DFT results

NbGe2 (P6_422), (0001) surface plane, 13.5-Å-thick slab | PET-MAD-S 1.6 (machine-learned potential) | surface energy 1.77 J/m²
YAuCuSi2, (100) surface slab, t ≈ 10 Å, outermost Au atoms replaced with Ag | HSE06 | theoretical band gap 0.00 eV
SrBiF5 (C2/c), (110) surface plane, 8.4-Å-thick slab | r2SCAN | ionization potential 7.27 eV
InGa2TeSe2 (Cm), two-dimensional (2D) nanosheet, 2L | r2SCAN+D3(BJ)-ATM | hole mass (harmonic mean over directions) 0.282 m_e
Na2CuF4 (P2_1/c), (010) surface plane, 4.6-Å-thick slab | PBEsol | net magnetic moment 0.14 μB per atom
Ba2BiNbO6 (R3), neutral Nb self-interstitial (Nb_i), 30-atom supercell, referenced to the pure elements | HSE06 (remark: doubtful: it includes the strain energy of another functional's geometry) | formation energy 0.46 eV
Y2Ni3Cu (P6_3/mmc), (10-10) surface plane, 8.8-Å-thick slab | PBEsol | work function 3.17 eV
La2Rh3Zn (P6_3/mmc), (10-10) surface plane, 9.6-Å-thick slab | v2-sregTM | theoretical band gap 0.00 eV
TiSn4S2Se8 (P3m1), Cl atom occupying a S lattice site (Cl_S) (site 2 of 2), substituted fraction x = 1/6 | LDA (remark: doubtful: it includes the strain energy of another functional's geometry) | substitution energy -0.47 eV
Hf3Rh4In (R-3m) | HSE06 | density of states within about 0.4 eV of the Fermi level 0.513 states/eV per atom
Ca2AuP (Cm) | PBEsol+D3(BJ) | volume 24.8 Å³ per atom
Hf2Ni3Cu4 (C2/m), Sc substituting for Hf, 1 in 8 | r2SCAN+rVV10 | density of states within about 0.4 eV of the Fermi level 0.510 states/eV per atom